Computed values

- aqueous oxidation of the Si-H bond of Si(SiH3)(PH2)(OH)-H (a cluster model of silicon with phosphorus) by HO2⁻, 3 further explicit waters, etchant at 1 mol/L, multistep oxidation: ωB97M-V/SMD//B3LYP-D4 (remark: this method missed its lab check; probably too high, as this functional overestimates saddles with a long O-O bond) Gibbs energy of the second transition state relative to the separated reactants (H-O forms, Si-H breaks, O-O breaks and H transfer, 25 °C) 50.9 kJ/mol
- H$_3$O⁺-promoted hydrolysis of the Si–N bond of the Si3N4 model cluster Si(NH$_2$)F$_2$-N(SiH$_3$)$_2$ in water, 3 further explicit waters, etchant at 1 mol/L, associative path: ωB97M-V/SMD//B3LYP-D4 (remark: this method missed its lab check; in ωB97M-V/SMD it lies below a neighboring minimum, so is no barrier from that side) Gibbs energy of the second transition state relative to the separated reactants (H transfer, 25 °C) -3.6 kJ/mol
- aqueous-phase F⁻ attack that cleaves the Si–N bond of the SiN_x model cluster Si(NHSiH$_3$)$_2$(OH)-NHSiH$_3$, 3 further explicit waters, etchant at 1 mol/L, associative path: r²SCAN-D4/SMD//B3LYP-D4 (remark: this method missed its lab check; in ωB97M-V/SMD it lies below a neighboring minimum, so is no barrier from that side) Gibbs energy of the second transition state relative to the separated reactants (H transfer, 25 °C) 44.9 kJ/mol, Gibbs energy of the third transition state relative to the separated reactants (Si-N breaks and H transfer, 25 °C) 50.4 kJ/mol
- Sn–N bond scission by H$_3$PO$_4$(aq) in the Sn(OH)$_3$-NHSn(OH)$_3$ cluster model of an oxidized Sn nitride surface, 3 further explicit waters, etchant at 1 mol/L, a path on which the metal first binds the new group: ωB97M-V/C-PCM//B3LYP-D4 (remark: this method missed its lab check; no saddle was found, so a constrained structure stands in for it; includes the metal's uptake of water; the metal may hold too few waters; forms with a further bridge, which can be much lower, were left out) Gibbs energy of the second transition state relative to the separated reactants (Sn-N breaks, 25 °C) -62.1 kJ/mol
- H$_3$O⁺-promoted hydrolysis of the Si–N bond of the Si3N4 model cluster Si(OH)$_3$-NHSiH$_3$ in water, 3 further explicit waters, etchant at 1 mol/L, associative path: DLPNO-CCSD(T)/CBS//B3LYP-D4 plus ωB97M-V/SMD solvation (remark: this method missed its lab check; in ωB97M-V/SMD it lies below a neighboring minimum, so is no barrier from that side) Gibbs energy of the second transition state relative to the separated reactants (H transfer, 25 °C) 34.7 kJ/mol
- aqueous-phase reaction GeH(SiH$_3$)$_2$-GeH$_3$ + H2O (Ge–Ge cleavage, SiGe cluster model), 3 further explicit waters, in pure water, direct path with no adduct: ωB97M-V/C-PCM//B3LYP-D4 (remark: this method missed its lab check; in ωB97M-V/SMD it lies below a neighboring minimum, so is no barrier from that side) Gibbs energy of the second transition state relative to the separated reactants (H transfer, 25 °C) 170.2 kJ/mol
- the aqueous cleavage of the Si-N bond of Si(NHSiH3)(NH2)2-NHSiH3 (a cluster model of silicon nitride) by HF, 3 further explicit waters, etchant at 1 mol/L, associative path: r²SCAN-D4/SMD//B3LYP-D4 (remark: this method missed its lab check; in ωB97M-V/SMD it lies below a neighboring minimum, so is no barrier from that side) Gibbs energy of the second transition state relative to the separated reactants (2 H transfers, 25 °C) 0.4 kJ/mol, Gibbs energy of the third transition state relative to the separated reactants (H transfer, 25 °C) 6.1 kJ/mol, Gibbs energy of the fourth transition state relative to the separated reactants (Si-N breaks, 25 °C) -9.6 kJ/mol
- F⁻-assisted hydrolysis of the Si–O bond in Si(OH)$_2$F-OSiH$_3$ (SiO$_2$ cluster model) in aqueous solution, 3 further explicit waters, etchant at 1 mol/L, associative path: DLPNO-CCSD(T)/CBS//B3LYP-D4 plus ωB97M-V/SMD solvation (remark: this method missed its lab check; in ωB97M-V/SMD it lies below a neighboring minimum, so is no barrier from that side; the vibrations don't confirm a saddle) Gibbs energy of the second transition state relative to the separated reactants (H transfer, 25 °C) 42.2 kJ/mol
- reaction of the HF$_2$⁻ anion with SiH$_2$(OH)–Ge(GeH$_3$)$_3$ (model compound for SiGe) that cleaves the Si–Ge linkage in water, 3 further explicit waters, etchant at 1 mol/L, associative path: ωB97M-V/SMD//B3LYP-D4 (remark: this method missed its lab check; in ωB97M-V/SMD it lies below a neighboring minimum, so is no barrier from that side; the vibrations don't confirm a saddle) Gibbs energy of the second transition state relative to the separated reactants (Si-Ge breaks, 25 °C) 30.2 kJ/mol
- the aqueous cleavage of the Si-Si bond of SiH(OH)-Si on an edge of a ten-atom cage cut from silicon and capped with H, as on a (100) face (a cluster model of silicon) by HF2⁻, 3 further explicit waters, etchant at 1 mol/L, associative path: r²SCAN-D4/SMD//B3LYP-D4 (remark: this method missed its lab check; the vibrations don't confirm a saddle) Gibbs energy of the second transition state relative to the separated reactants (Si-Si breaks, 25 °C) 51.1 kJ/mol
- the aqueous cleavage of the Si-N bond of SiF3-NHSiH3 (a cluster model of silicon nitride) by HF with HCl, 3 further explicit waters, etchant at 1 mol/L, its parts already together, associative path: r²SCAN-D4/SMD//B3LYP-D4 (remark: this method missed its lab check; in ωB97M-V/SMD it lies below a neighboring minimum, so is no barrier from that side) Gibbs energy of the second transition state relative to the separated reactants (H transfer, 25 °C) 6.8 kJ/mol
- reaction of the OH⁻ anion with Ga(OH)$_2$(H$_2$O)–PH$_2$ (model compound for GaP) that cleaves the Ga–P linkage in water, 6 further explicit waters, etchant at 1 mol/L, hydrolysis: LC-ωPBE-D3(BJ)/SMD//B3LYP-D4 (remark: this method missed its lab check; in ωB97M-V/SMD it lies below a neighboring minimum, so is no barrier from that side; includes the metal's uptake of water; the metal may hold too few waters) Gibbs energy of the second transition state relative to the separated reactants (H transfer, 25 °C) 17.0 kJ/mol
- breaking of the Si-O bond in a cluster model of SiO$_2$, Si(OH)$_3$-OSi(OH)F$_2$, by HF with H$_3$O⁺ participation in the aqueous phase, 3 further explicit waters, etchant at 1 mol/L, its parts already together, associative path: ωB97M-V/SMD//B3LYP-D4 (remark: this method missed its lab check; in ωB97M-V/SMD it lies below a neighboring minimum, so is no barrier from that side) Gibbs energy of the second transition state relative to the separated reactants (H transfer, 25 °C) 24.3 kJ/mol
- aqueous cleavage of the Si-O bond of Si(OSi(OH)3)2(OH)-OSi(OH)3 (a cluster model of SiO2) by HF, 3 further explicit waters, etchant at 1 mol/L, associative path: PBE0-D3(BJ)/SMD//B3LYP-D4 (remark: this method missed its lab check; in ωB97M-V/SMD it lies below a neighboring minimum, so is no barrier from that side) Gibbs energy of the second transition state relative to the separated reactants (Si-O breaks and H transfer, 25 °C) 51.8 kJ/mol
- aqueous Ge–O bond hydrolysis in the SiGe oxide cluster model Ge(OH)$_2$F-OSiH$_3$, 3 further explicit waters, in pure water, associative path: PBE0-D3(BJ)/SMD//B3LYP-D4 (remark: this method missed its lab check; in ωB97M-V/SMD it lies below a neighboring minimum, so is no barrier from that side) Gibbs energy of the second transition state relative to the separated reactants (H transfer, 25 °C) 2.4 kJ/mol, Gibbs energy of the third transition state relative to the separated reactants (H transfer, 25 °C) 13.2 kJ/mol
- Ge-O bond breaking by HF(aq) in SiGe modeled as a GeH$_2$(SiH$_3$)-OH cluster, 3 further explicit waters, etchant at 1 mol/L, associative path: ωB97M-V/C-PCM//B3LYP-D4 (remark: this method missed its lab check; no saddle was found, so a constrained structure stands in for it) Gibbs energy of the second transition state relative to the separated reactants (Ge-O breaks, 25 °C) 16.2 kJ/mol